Within r2SCAN+rVV10//rev-vdW-DF2, Ni(CH₂CHCH)(a) → Ni(a) + CH₂CHCH(a) on the NiSi₂(111) surface terminated by Si (remark: the same calculation in rev-vdW-DF2 missed its lab check; the saddle is mainly another motion than the bond's breaking) is found to have an activation barrier from the adsorbed reactant of 0.73 eV. the reaction AlH(CH3)2* → Al(CH3)2* + H* on Al/Ni-terminated NiAl(110) was studied in optB88-vdW//rev-vdW-DF2 (remark: the same calculation in rev-vdW-DF2 missed its lab check), where its activation barrier from the adsorbed reactant equals 0.08 eV and its energy of the transition state relative to the gas-phase reactant equals -1.64 eV. the reaction IrF6* → IrF5* + F* on Ir(111) was studied in RPBE//rev-vdW-DF2, where its activation barrier from the adsorbed reactant equals 0.47 eV and its energy of the transition state relative to the gas-phase reactant equals -0.74 eV. Within optB88-vdW//rev-vdW-DF2, *MoCl₅ → *MoCl₄ + *Cl on Mo(110) predosed with zinc to 14.3 atoms nm⁻² (cell cross-section 1.12 nm^2) (remark: the same calculation in rev-vdW-DF2 missed its lab check on clean surfaces' barriers) is found to have an activation barrier from the adsorbed reactant of 0.12 eV and an energy of the transition state relative to the gas-phase reactant of -2.75 eV.